Computed values

Compound & Symmetry & Theory & Smallest principal effective mass of holes [m₀] & m_h* along the heaviest direction [m₀] & VB1–VB2 splitting at the VBM [eV] & Closest approach in energy of the next band to the lowest conduction band in the vicinity of the CBM [eV] & Smallest separation ΔE_min to the next band for near-edge hole states [eV] \\
\hline
monoclinic PtHgSeS & No. 8 & a calculation of effective masses (r2SCAN on HSE06's structure, without spin-orbit coupling) & 0.33 & 4.89 & 0.33 & 1.02 & 0.26 \\